Computed values

Formula & Case & Theory & Remark & Result \\
\hline
a bilayer of H-WSeTe (Te-W-Se from the bottom) on H-WSeTe (Se-W-Te from the bottom) in AbA BcB stacking & sites lettered from the bottom, anions in capitals & rev-vdW-DF2 & not checked against measurements & absolute VBM position (referenced to the vacuum above) -5.504 eV; E_CBM w.r.t. the vacuum above the top surface -4.265 eV \\
bilayer of α-In2Se3-type Al2Te3 (fourfold side down) on α-In2Se3-type Al2Te3 (fourfold side up) in AcBbA CbBaC stacking & registry given bottom first, anions in caps & LDA & not checked against measurements & absolute VBM position (referenced to the vacuum above) -5.691 eV; E_CBM w.r.t. the vacuum above the top surface -5.027 eV \\
ZrSSe on GaSe with the S plane at the interface (S-Zr-Se upward), AbbA CaB stacking & anion positions in capital letters, lowest plane first, strained to remove the lattice mismatch & rev-vdW-DF2 with spin-orbit coupling & not checked against measurements & valence band edge Ev relative to the upper vacuum level (at fractional position 0.14 along the line from Γ to K) -5.951 eV; share of the VBM partial charge density in layer 1 from the bottom 85 %; share of the VBM partial charge density in layer 2 from the bottom 15 %; E_CBM(M) − E_vac (top side) -5.364 eV; proportion of the conduction-band-edge state localised in layer 1 from the bottom 1 %; proportion of the conduction-band-edge state localised in layer 2 from the bottom 99 % \\
bilayer of GaSe-type GaInS2 (S-In-Ga-S from the bottom) on SnSe2 in AbC AccA stacking & anion positions in capital letters, lowest plane first, strained to remove the lattice mismatch & rev-vdW-DF2 & not checked against measurements & absolute VBM position (referenced to the vacuum above) -5.753 eV; E_CBM w.r.t. the vacuum above the top surface -5.120 eV \\
parallel bilayer of GaSe-type AlS on PtS2 in AbC BccB stacking & anion positions in capital letters, lowest plane first, strained to remove the lattice mismatch & r2SCAN+rVV10 & not checked against measurements & valence band edge Ev relative to the upper vacuum level (at fractional position 0.27 along the line from Γ to K) -6.209 eV; share of the VBM partial charge density in layer 1 from the bottom 50 %; share of the VBM partial charge density in layer 2 from the bottom 50 %; EC − E_vac (vacuum above, CBM at k = Γ + 0.46(M − Γ)) -4.517 eV; proportion of the conduction-band-edge state localised in layer 1 from the bottom 98 %; proportion of the conduction-band-edge state localised in layer 2 from the bottom 2 % \\
monolayer TiOF2 in the NbOI2 structure & geometry optimization started from a polar phase & r2SCAN+rVV10 & not checked against measurements; the polar form is unstable; another form is lower than the polar one & vacuum-aligned VBM at Γ (upper-side vacuum) -8.407 eV; conduction band minimum at Γ relative to the top vacuum level -5.087 eV \\
a bilayer of GaSe-type Ga2SSe (S-Ga-Ga-Se from the bottom) on GaSe-type Ga2SSe (Se-Ga-Ga-S from the bottom) in AbbA CbbC stacking & sites lettered from the bottom, anions in capitals & rev-vdW-DF2 with spin-orbit coupling & not checked against measurements & valence band edge Ev relative to the upper vacuum level (at fractional position 0.14 along the line from Γ to K) -5.737 eV; share of the VBM partial charge density in layer 1 from the bottom 50 %; share of the VBM partial charge density in layer 2 from the bottom 50 %; conduction band minimum at Γ relative to the top vacuum level -4.121 eV; proportion of the conduction-band-edge state localised in layer 1 from the bottom 50 %; proportion of the conduction-band-edge state localised in layer 2 from the bottom 50 % \\
parallel bilayer of H-WTe2 on ZrS2 in AbC AbA stacking & anion positions in capital letters, lowest plane first, strained to remove the lattice mismatch & rev-vdW-DF2 & not checked against measurements; rough, as the gap is nearly or fully closed & absolute VBM position (referenced to the vacuum above) -4.968 eV; E_CBM w.r.t. the vacuum above the top surface -4.990 eV \\
bilayer of WSiGeN4 (N-Si-N-W-N-Ge-N from the bottom) in AbBcBbA CaAbAaC stacking & registry given bottom first, anions in caps & HSE06 on r2SCAN+rVV10 geometries & not checked against measurements & vacuum-aligned VBM at Γ (upper-side vacuum) -5.843 eV; share of the VBM partial charge density in layer 1 from the bottom 1 %; share of the VBM partial charge density in layer 2 from the bottom 99 %; EC(K) − E_vac,top -4.283 eV; proportion of the conduction-band-edge state localised in layer 1 from the bottom 100 %; proportion of the conduction-band-edge state localised in layer 2 from the bottom 0.00 % \\
parallel bilayer of CdI2-type PbCl2 in AbC AbC stacking & registry given bottom first, anions in caps & rev-vdW-DF2 & not checked against measurements & absolute VBM position (referenced to the vacuum above) -7.419 eV; E_CBM w.r.t. the vacuum above the top surface -4.564 eV \\
double-layer MoSSe with AbA BcB stacking order and S-terminated outer surfaces (planes S, Mo, Se, Se, Mo, S) & compressed along the stacking direction at 8 GPa, stacking written bottom first, anions in caps & HSE06 on r2SCAN+rVV10 geometries & not checked against measurements & vacuum-aligned VBM at Γ (upper-side vacuum) -5.943 eV; share of the VBM partial charge density in layer 1 from the bottom 44 %; share of the VBM partial charge density in layer 2 from the bottom 56 %; EC(K) − E_vac,top -4.605 eV; proportion of the conduction-band-edge state localised in layer 1 from the bottom 100 %; proportion of the conduction-band-edge state localised in layer 2 from the bottom 0.00 % \\
6-layer MoS2 film with stacking AbA BcB AbA CaC BcB CaC, lettered from the bottom & registry given bottom first, anions in caps & rev-vdW-DF2 & not checked against measurements & absolute VBM position (referenced to the vacuum above) -5.447 eV; E_CBM w.r.t. the vacuum above the top surface -4.582 eV \\
bilayer of GaSe-type GaInTe2 (Te-Ga-In-Te from the bottom) in AbbA BaaB stacking & registry given bottom first, anions in caps & HSE06 on r2SCAN+rVV10 geometries & not checked against measurements & valence band edge Ev relative to the upper vacuum level (at fractional position 0.12 along the line from Γ to K) -5.537 eV; share of the VBM partial charge density in layer 1 from the bottom 42 %; share of the VBM partial charge density in layer 2 from the bottom 58 %; E_CBM(M) − E_vac (top side) -4.018 eV; proportion of the conduction-band-edge state localised in layer 1 from the bottom 59 %; proportion of the conduction-band-edge state localised in layer 2 from the bottom 41 % \\
ZrSSe (S-Zr-Se from the bottom) on HfSe2 bilayer in AbC AbC stacking & anion positions in capital letters, lowest plane first, strained to remove the lattice mismatch & rev-vdW-DF2 with spin-orbit coupling & not checked against measurements; rough, as the gap is nearly or fully closed & vacuum-aligned VBM at Γ (upper-side vacuum) -5.507 eV; share of the VBM partial charge density in layer 1 from the bottom 99 %; share of the VBM partial charge density in layer 2 from the bottom 1 %; E_CBM(M) − E_vac (top side) -5.382 eV; proportion of the conduction-band-edge state localised in layer 1 from the bottom 11 %; proportion of the conduction-band-edge state localised in layer 2 from the bottom 89 % \\
bilayer CaI2 (parallel, AbC BcA stacking) & registry given bottom first, anions in caps & rev-vdW-DF2 & not checked against measurements & absolute VBM position (referenced to the vacuum above) -6.771 eV; E_CBM w.r.t. the vacuum above the top surface -3.124 eV \\
a bilayer of ZrSSe (S-Zr-Se from the bottom) on SnSe2 in AbC BaC stacking & sites lettered from the bottom, anions in capitals, strained to a common lattice & rev-vdW-DF2 & not checked against measurements & absolute VBM position (referenced to the vacuum above) -6.093 eV; E_CBM w.r.t. the vacuum above the top surface -5.485 eV \\
bilayer of BiTeCl (Te-Bi-Cl from the bottom) in AbC BcA stacking & registry given bottom first, anions in caps & optB86b-vdW & not checked against measurements & absolute VBM position (referenced to the vacuum above) -6.976 eV; E_CBM w.r.t. the vacuum above the top surface -5.998 eV \\
bilayer of SnSSe (S-Sn-Se from the bottom) in AbC BcA stacking & registry given bottom first, anions in caps & rev-vdW-DF2 & not checked against measurements & absolute VBM position (referenced to the vacuum above) -5.914 eV; E_CBM w.r.t. the vacuum above the top surface -5.453 eV \\
antiparallel (AP) GaSe-type AlSe on HfSe2, stacked AbC AccA from bottom to top & anion positions in capital letters, lowest plane first, strained to remove the lattice mismatch & HSE06 on r2SCAN+rVV10 geometries & not checked against measurements & vacuum-aligned VBM at Γ (upper-side vacuum) -6.051 eV; share of the VBM partial charge density in layer 1 from the bottom 100 %; share of the VBM partial charge density in layer 2 from the bottom 0.00 %; E_CBM(M) − E_vac (top side) -4.789 eV; proportion of the conduction-band-edge state localised in layer 1 from the bottom 100 %; proportion of the conduction-band-edge state localised in layer 2 from the bottom 0.00 % \\
a CuInP2S6-type monolayer of AgSbP2Se6 & relaxed from a polar start, dipole pointing down & PBEsol with spin-orbit coupling & not checked against measurements & VBM vs. upper vacuum level (at 0.50 of Γ→M) -5.254 eV; conduction band minimum at Γ relative to the top vacuum level -4.060 eV \\
antiparallel heterostructure with CdI2-type ZnBr2 as the upper layer and HfSe2 as the lower layer, AbC BaC stacked & anion positions in capital letters, lowest plane first, strained to remove the lattice mismatch & rev-vdW-DF2 & not checked against measurements & absolute VBM position (referenced to the vacuum above) -5.623 eV; E_CBM w.r.t. the vacuum above the top surface -5.122 eV \\
SnSSe (Se-Sn-S from the bottom) on PtSe2 bilayer in AbC AbC stacking & anion positions in capital letters, lowest plane first, strained to remove the lattice mismatch & rev-vdW-DF2 & not checked against measurements & absolute VBM position (referenced to the vacuum above) -5.914 eV; E_CBM w.r.t. the vacuum above the top surface -5.583 eV \\